r2SCAN+rVV10 run on bare W(110), reaction pyridine → C5H4N* + H* (by C-H scission), 1.13 nm² cell finished: Bader charge of the reacting W atom at the transition state = 0.33 e, Bader charge of the reacting C atom at the transition state = -0.01 e, Bader charge of the reacting H atom at the transition state = -0.13 e